DFT results

Compound & System & Method & Remark & Quadrupole coupling C_Q of ²H [MHz] & Field-gradient asymmetry η \\
\hline
amorphous InGaZnO$_4$ quenched at 270 K/ps & H atom (neighbours Zn at 1.72 Å (which has 3 O), In at 1.91 Å (5 O); nearest O at 2.80 and 2.87 Å) at an O vacancy holding one H (charge -1; as H on metal; the missing O was bonded to 2 In and 2 Zn; nearest metals Zn at 1.9 Å, In at 2.0 Å, In at 2.5 Å, Zn at 2.8 Å and In at 3.5 Å) & LAK on r2SCAN geometries & such values missed their lab check, which had only other elements; a learned potential made the glass; metals trap two of the electrons, and in HSE06 such forms are almost never as stable as charge +1; includes a lasting rearrangement of the glass & 0.044 & 0.73 \\